First-principles data

With PBEsol+DMFT at 600 K with U = 4.8 eV, we obtain for Ba2FeRuO6 (Fm-3m) (u: 4.8, double counting: following, kelvin: 600) a magnetic ions' share of the states at the poorer edge of the gap by DMFT, taken as 0 if there is no gap or a wide band sets it of 18 %.
With HSE06+D3, we obtain for HgCdSe2 (P-4m2) a volume of 27.9 Å³/atom.
Calculations on monoclinic NaCo3O6 (C2/m) with r2SCAN yield a density of 4.37 g/cm³, an energy above competing phases of 7 meV/atom and a cohesive energy of 4.58 eV/atom.
Calculations on orthorhombic MgZnNBr (Pnma) with HSE06 yield a calculated least direct gap of 3.85 eV.